DFT results

When the C_Al defect in alpha-aluminium oxide (net spin 1 μB at charge +2 and 0 μB at charge +1) is calculated with DD-r2SCAN (remark: such barriers missed their lab check, and real ones can be far lower), the Marcus barrier height for hole trapping at the defect with charge +1 is 0.00 eV.
We ran r²SCAN on Si on Hf's site next to interstitial H in monoclinic HfO2 in P21/c (net spin 1 μB at charge 0 and 0 μB at charge -1) (remark: one charge is never the lowest (negative U); one vibration describes it poorly; from an extrapolated curve; such barriers missed their lab check, and real ones can be far lower) and found that its nonradiative electron capture barrier in the Marcus approximation, charge state 0 before capture is 0.05 eV.
When Ge_Si–Si_i in c-elemental silicon (net spin 0 μB at charge +2 and 1 μB at charge +1) is calculated with DD-r2SCAN (remark: one charge is never the lowest (negative U); other motions may carry the capture; the carrier changes its orbital on the way; such barriers missed their lab check, and real ones can be far lower), the nonradiative electron capture barrier in the Marcus approximation, charge state +2 before capture is 0.04 eV.
When Cu on Y's site in cubic Y2O3 in Ia-3 (on the Y site with 6 O neighbours at a mean 2.28 Å, net spin 2 μB at charge 0 and 1 μB at charge -1, in a metastable form at charge 0) is calculated with r²SCAN (remark: the host also self-traps holes; such barriers missed their lab check, and real ones can be far lower), the Marcus barrier height for hole trapping at the defect with charge -1 is 0.00 eV.
We ran r²SCAN on P_Si–V_Si in alpha-quartz silicon dioxide (net spin 0 μB at charge -1 and 1 μB at charge -2) (remark: a lower electronic state was found; one charge is never the lowest (negative U); other motions may carry the capture; one vibration describes it poorly; from an extrapolated curve; such barriers missed their lab check, and real ones can be far lower) and found that its Marcus barrier height for hole trapping at the defect with charge -2 is 0.04 eV.
When a vacancy of O next to a vacancy of O in HfZrO4 in Pc (on the O site with 2 Hf + 2 Zr neighbours at a mean 2.19 Å and the O site with 2 Hf + 2 Zr neighbours at a mean 2.19 Å, net spin 1 μB at charge +1 and 0 μB at charge 0, in a metastable form at charge +1) is calculated with r²SCAN (remark: the host also self-traps holes; such barriers missed their lab check, and real ones can be far lower), the Marcus barrier height for hole trapping at the defect with charge 0 is 1.94 eV.
We ran HSE on the Y_Si defect in 4H-carborundum (on the quasi-cubic site of Si, net spin 0 μB at charge +1 and 1 μB at charge 0) (remark: the spin is unsure; may be a broken-symmetry spin state; the carrier changes its orbital on the way; such barriers missed their lab check, and real ones can be far lower) and found that its Marcus barrier height for hole trapping at the defect with charge 0 is 0.01 eV.
When Fe on Ti's site in anatase TiO2 in I41/amd (net spin 5 μB at charge -1 and 4 μB at charge -2) is calculated with HSE (remark: from an extrapolated curve; such barriers missed their lab check, and real ones can be far lower), the nonradiative electron capture barrier in the Marcus approximation, charge state -1 before capture is 0.14 eV.
When Li_Ga–F_i in hexagonal gallium(III) nitride (net spin 0 μB at charge +1 and 1 μB at charge 0) is calculated with HISS (remark: the same atoms are lower as another defect; the spin is unsure; may be a broken-symmetry spin state; the carrier's state changes on the way, so the curve is extrapolated; such barriers missed their lab check, and real ones can be far lower), the nonradiative electron capture barrier in the Marcus approximation, charge state +1 before capture is 1.44 eV.
We ran HSE on the O_C defect in cubic diamond (carbon) (net spin 1 μB at charge +1 and 0 μB at charge 0) (remark: the spin is unsure; may be a broken-symmetry spin state; other motions may carry the capture; the carrier changes its orbital on the way; such barriers missed their lab check, and real ones can be far lower) and found that its Marcus barrier height for hole trapping at the defect with charge 0 is 0.47 eV.
When Mg_Al–V_Al in 2H-aluminium nitride (net spin 3 μB at charge -1 and 2 μB at charge -2) is calculated with r²SCAN (remark: the spin is unsure; the pair isn't bound at some charges; such barriers missed their lab check, and real ones can be far lower), the Marcus barrier height for hole trapping at the defect with charge -2 is 0.81 eV.
When Si on As's site next to a vacancy of As in zinc-blende GaAs in F-43m (net spin 1 μB at charge +1 and 0 μB at charge 0) is calculated with r²SCAN (remark: one charge is never the lowest (negative U); one vibration describes it poorly; one charge would lose its carrier to a band; from an extrapolated curve; such barriers missed their lab check, and real ones can be far lower), the nonradiative electron capture barrier in the Marcus approximation, charge state +1 before capture is 0.09 eV and the Marcus barrier height for hole trapping at the defect with charge 0 is 0.20 eV.
We ran HISS on the Cu_Ge defect in rutile germanium oxide (net spin 4 μB at charge +1 and 3 μB at charge 0) (remark: such barriers missed their lab check, and real ones can be far lower) and found that its nonradiative electron capture barrier in the Marcus approximation, charge state +1 before capture is 1.85 eV, its classical barrier for hole capture at charge state 0 (configuration-coordinate diagram) is 0.08 eV and its Marcus barrier height for hole trapping at the defect with charge 0 is 0.07 eV.
When In_Zn–H_i in wurtzite zinc(II) oxide in P6_3mc, #186 (net spin 1 μB at charge +1 and 0 μB at charge 0, in a metastable form at charge 0) is calculated with r²SCAN (remark: one charge is never the lowest (negative U); the pair isn't bound at some charges; one charge would lose its carrier to a band; from an extrapolated curve; such barriers missed their lab check, and real ones can be far lower), the nonradiative electron capture barrier in the Marcus approximation, charge state +1 before capture is 0.20 eV and the Marcus barrier height for hole trapping at the defect with charge 0 is 0.37 eV.
We ran DD-r2SCAN on the C_O defect in rock salt magnesia (net spin 0 μB at charge +4 and 1 μB at charge +3) (remark: it has rearranged away from the named sites; one charge is never the lowest (negative U); an unsure charge correction; the carrier changes its orbital on the way; such barriers missed their lab check, and real ones can be far lower) and found that its nonradiative electron capture barrier in the Marcus approximation, charge state +4 before capture is 0.71 eV, its classical barrier for hole capture at charge state +3 (configuration-coordinate diagram) is 0.17 eV and its Marcus barrier height for hole trapping at the defect with charge +3 is 0.02 eV.
When the Ge_Zn defect in cubic zinc(II) selenide (net spin 0 μB at charge +2 and 1 μB at charge +1) is calculated with HISS (remark: such barriers missed their lab check, and real ones can be far lower), the nonradiative electron capture barrier in the Marcus approximation, charge state +2 before capture is 0.25 eV, the classical barrier for hole capture at charge state +1 (configuration-coordinate diagram) is 0.31 eV and the Marcus barrier height for hole trapping at the defect with charge +1 is 0.23 eV.
When P_Si–O_i in β-trisilicon tetranitride (net spin 0 μB at charge +1 and 1 μB at charge 0, in a metastable form at charge 0) is calculated with HISS (remark: the pair isn't bound at some charges; the carrier changes its orbital on the way; such barriers missed their lab check, and real ones can be far lower), the nonradiative electron capture barrier in the Marcus approximation, charge state +1 before capture is 0.01 eV, the classical barrier for hole capture at charge state 0 (configuration-coordinate diagram) is 1.23 eV and the Marcus barrier height for hole trapping at the defect with charge 0 is 1.23 eV.
When a vacancy of Ga in zinc-blende GaP in F-43m (net spin 3 μB at charge 0 and 2 μB at charge -1) is calculated with DD-r2SCAN (remark: the spin is unsure; such barriers missed their lab check, and real ones can be far lower), the nonradiative electron capture barrier in the Marcus approximation, charge state 0 before capture is 2.20 eV and the Marcus barrier height for hole trapping at the defect with charge -1 is 0.09 eV.
We ran HSE on Fe on La's site in hexagonal La2O3 in P-3m1 (net spin 5 μB at charge 0 and 4 μB at charge -1) (remark: the carrier changes its orbital on the way; one vibration describes it poorly; such barriers missed their lab check, and real ones can be far lower) and found that its nonradiative electron capture barrier in the Marcus approximation, charge state 0 before capture is 0.05 eV.
When a vanadium substitutional on Zr in m-zirconium oxide (net spin 2 μB at charge -1 and 3 μB at charge -2) is calculated with DD-r2SCAN (remark: such barriers missed their lab check, and real ones can be far lower), the nonradiative electron capture barrier in the Marcus approximation, charge state -1 before capture is 0.01 eV.